amorphous indium gallium zinc oxide with an atomic ratio of In:Ga:Zn = 3:1:2, O atom (bonded to 1 In, 1 Ga and 2 Zn at 1.83 to 2.52 Å), defect-free, melt-quenched sample 4
functional: r2SCAN with semicore states
remark: such values missed their lab check; a learned potential made the glass
¹⁷O quadrupolar coupling constant C_Q: 2.62 MHz

gaseous Rh(C2H4)⁺, triplet, cation of: (ethylene)rhodium
functional: ωB97X-D3(BJ)
zero-point energy: 1.464 eV
lowest harmonic wavenumber ν̃_min: 312 cm-1
highest harmonic frequency: 3246 cm-1

HfO2 [Pca21], interstitial Mo
functional: DD-RSH-CAM
nearest-neighbor Mo-O distance (charge state 0): 2.10 Å

rutile GeO2 [P42/mnm, tetragonal], Ge-site Cu, minimum-energy configuration at every charge state
functional: DD-r2SCAN
remark: the supercell may bias an open shell's anisotropy; not checked against measurements
P_min (q = 0), lowest principal value of the elastic dipole tensor P_ij (P > 0 for expansion): 2.4 eV
intermediate eigenvalue of the elastic dipole tensor in charge state 0 (positive for lattice expansion): 5.4 eV
largest principal value of the elastic dipole tensor in charge state 0 (positive for lattice expansion): 8.6 eV

α-Al2O3 [R-3c, rhombohedral], defect pair of an O interstitial and Al-site C, minimum-energy configuration at every charge state
functional: DFT (r2SCAN)
remark: not checked against measurements
relaxation volume ΔV_rel of the -1 charge state, Fermi energy at the valence band edge: 14.8 Å³
Ω_rel for q = -1 with E_F at the conduction-band minimum: 6.9 Å³
formation energy shift per percent of tensile biaxial (001) strain, q = -1, at E_F = E_V: -585 meV/%
rate of change of the formation energy with uniaxial-stress tensile strain along [100], q = -1, Fermi energy at the valence band edge, lowest value over orientations: -251 meV/%
formation energy change per unit tensile strain under [100] uniaxial stress, highest value over orientations, q = -1, E_F at the valence band maximum: -144 meV/%

Rh, interstitial N, most stable configuration on the diffusion path
functional: RPBE
remark: the same calculation in PBEsol missed its lab check
defect relaxation volume: 8.8 Å³

Si on Mo's site in a stack of monoclinic HfO2(010) between Mo(110) electrodes with 5.6 more O per nm², interface 1, electrode-side interfacial plane, coordination 9 Mo + 2 O, 9.4×10^13 cm^-2
functional: DFT (r2SCAN)
remark: one site in one model; includes another atom's leaving its site; another form of the defect shifts it differently; includes a wider rearrangement of the stack; only its sign was checked against measurements
shift in electron barrier height (positive if the EWF increases): 0.00 eV

substitutional F on the O site in amorphous In-Zn-O (In:Zn = 5:1), O site with d(O–Zn) = 1.93 Å and d(O–In) = 2.10, 2.14 Å in the defect-free cell
functional: hybrid DFT (HSE06)
remark: a learned potential made the glass; not checked against measurements; one site in one model
reaction energy E_r for occupying the vacant O site from ½F2 (charge state going from 0 to +1, electron chemical potential at the CBM, negative if downhill): -5.39 eV
reaction energy E_r for occupying the vacant O site from ½F2 (charge state going from +2 to +1, electron chemical potential at the CBM, negative if downhill): -3.94 eV

amorphous indium gallium zinc oxide with an atomic ratio of In:Ga:Zn = 5:1:3, Ga atom (with a share of the trapped electrons; neighbours O at 1.93, 1.95, 2.05 and 2.12 Å; nearest metal Zn at 2.66 Å; 1.61 Å from the defect) at an O vacancy (charge 0; the missing O was bonded to 1 Ga and 2 Zn; nearest metals Ga at 1.6 Å, Zn at 1.7 Å, Zn at 1.7 Å, Zn at 3.0 Å and Zn at 3.2 Å)
functional: DFT (r2SCAN)
remark: not checked against measurements; a learned potential made the glass; with the core hole its sign may differ
initial-state gallium 1s core-electron binding energy minus its mean value in the film without defects: 0.55 eV
change in the atom's initial-state Ga 1s binding energy on introducing the defect: 0.31 eV

TiN (100), bare, reaction HfCp2Cl2 → Hf(C5H5)Cl2* + C5H5* (HfCp2Cl2 = dichlorobis(cyclopentadienyl)hafnium), 1.16 nm² of surface per supercell
functional: optB88-vdW//r2SCAN+rVV10
remark: not checked against measurements
reaction energy from the separated reactants to the adsorbed products, with the surface annealed: -2.15 eV

bixbyite In2O3 [Ia-3], Be on In's site, on the In site with 6 O neighbours at a mean 2.19 Å, net spin 1 μB at charge 0 and 0 μB at charge -1
functional: DD-r2SCAN
remark: the same atoms are lower as another defect; such values missed their lab check
vertical photoluminescence energy for electron capture at charge 0: 0.58 eV
vertical photoionisation energy for electron release from charge state -1: 2.91 eV

CuAu-ordered GaAlAs2 [P-4m2, tetragonal], interstitial K, ordered phase of the alloy, optimal growth conditions for incorporation, K chemical potential -0.83 eV relative to its elemental reference
functional: r2SCAN with HSE06 band edges
remark: a lower state may be missing; not checked against measurements
ΔE_f(q = +1) with the Fermi energy at the VBM: 2.50 eV
midgap formation energy: 3.43 eV

clean Ru(0001), reaction HfCp(NMe2)3 → C11H22HfN3* + H* (by C-H scission; HfCp(NMe2)3 = (cyclopentadienyl)tris(dimethylamido)hafnium) at a full inhibitor layer of methanethiol (bound by MeSH → CH3S* + ½ H2; 6.3 per nm²), 1.57 nm² supercell, gas pressure 10 Pa
functional: transition-state theory on r2SCAN+rVV10
remark: not checked against measurements; an unconfirmed saddle; the inhibitors move aside, over an unknown barrier; with estimated vibrations
Arrhenius activation energy of the surface reaction starting from the adsorbed state at 250 °C: 1.48 eV
log10 of the prefactor of the reaction from the adsorbed state in s⁻¹ at 250 °C: 8.4
log10 of the rate constant from the adsorbed state in s⁻¹ at 250 °C: -5.9
log10 of the fraction of impinging molecules that react at 250 °C: -19.4

rutile TiO2, Ti-site P, at the chemical-potential limit giving the lowest formation energy, Δμ(P) = 0 eV, Δμ(Ti) = -3.14 eV (elemental references)
functional: r2SCAN with HSE06 band edges
remark: not checked against measurements
ΔE_f(q = +1) with the Fermi energy at the VBM: -0.84 eV
midgap formation energy: 0.85 eV

one Cr atom on free-standing monolayer 1H-WSe2 with two neighbouring empty Se columns, where it lands, in a periodic sheet of 77 atoms
functional: r2SCAN+rVV10
E_HOMO − E_vac (atom side): -5.09 eV
E_LUMO vs. vacuum level on the side with the atom: -4.39 eV

SiH3OCH(CH2N(CH3)2)(CH3)_ad → dmap_ad + SiH3_ad at the (111) surface of NiSi2 (Si-terminated), dmap: 1-dimethylamino-2-propoxide
functional: rev-vdW-DF2
remark: not checked against measurements
ΔE_rxn (species adsorbed separately): -0.95 eV